First-principles data

LDA run on cubic BaZrO3 (Pm-3m), neutral Li interstitial, 40-atom cell, from the pure elements (remark: doubtful: it includes the strain energy of another functional's geometry) finished: ΔE_f = 0.85 eV
PBE run on MgPb3Se4 (R-3m), neutral Pb self-interstitial, 32-atom supercell, referenced to the pure elements finished: ΔE_f = 2.96 eV
BLYP run on zinc telluride (Imm2), neutral Te monovacancy, in-plane strain: -3% biaxial, plane: (110), cell size: 32 atoms, μ_Te at the Te-rich limit (remark: doubtful: it includes the strain energy of another functional's geometry) finished: ΔE_f = 2.04 eV
PBE run on Si2N2O (Cmc21), neutral Si vacancy, 30-atom cell, from the pure elements finished: ΔE_f = 12.57 eV
LAK run on L12 AlFe3 (Pm-3m), neutral Fe-on-Al antisite defect, 32-site supercell, μ_Fe at the Fe-rich limit (remark: doubtful: it includes the strain energy of another functional's geometry) finished: ΔE_f = 0.93 eV
MACE-MPA-0 (machine-learned potential) run on InGa2As3 (Cm), neutral In monovacancy, +0.8% biaxial strain in the (10-10) plane (cubic {211}), 24-atom supercell, referenced to the pure elements finished: ΔE_f = 1.79 eV
SevenNet-l3i5 (machine-learned potential) run on Al4SiO8 (C2/m), neutral O monovacancy (next to 3 Al), 26-atom supercell, referenced to the pure elements finished: ΔE_f = 6.56 eV
PBEsol run on Mg3S2Se (I-4m2), neutral Mg self-interstitial, 30-atom supercell, referenced to the pure elements finished: ΔE_f = 2.89 eV
PBEsol run on GaInN2 (P3m1), neutral N monovacancy (next to 3 Ga and 1 In), 36-atom supercell, referenced to the pure elements finished: ΔE_f = 2.57 eV
r2SCAN+D3(BJ) run on Al2PAs (R3m), neutral P-on-As antisite, under +4.5% of biaxial strain in the (0001) plane ({111} on the underlying cubic axes), 28-atom cell, from the pure elements (remark: doubtful: it includes the strain energy of another functional's geometry) finished: ΔE_f = -0.11 eV
AM05 run on Sn2GeSi3N8 (Pm), neutral Sn monovacancy (site 2 of 2), 28-atom supercell, referenced to the pure elements (remark: doubtful: it includes the strain energy of another functional's geometry) finished: ΔE_f = 8.08 eV
PBE run on Ge2Si5 (Cm), neutral Ge monovacancy (site 4 of 4), 42-site supercell, μ_Si at the Si-rich limit (remark: doubtful: it includes the strain energy of another functional's geometry) finished: ΔE_f = 2.92 eV
r2SCAN run on Ta4As3P (C2), neutral Ta monovacancy (site 1 of 3), 32-atom supercell, referenced to the pure elements finished: ΔE_f = 3.45 eV
r2SCAN+rVV10 run on Hf4ZrN5 (I4/m), neutral N monovacancy (next to 4 Hf and 2 Zr), 30-atom supercell, referenced to the pure elements (remark: doubtful: it includes the strain energy of another functional's geometry) finished: ΔE_f = 3.73 eV
PBEsol run on TaVN2 (P3), neutral vanadium monovacancy (site 3 of 3), 36-atom supercell, referenced to the pure elements finished: ΔE_f = 4.19 eV
r2SCAN run on GeSi7 (Amm2), neutral Si monovacancy (site 3 of 5), 32-site supercell, μ_Si at the Si-rich limit (remark: doubtful: it includes the strain energy of another functional's geometry) finished: ΔE_f = 3.57 eV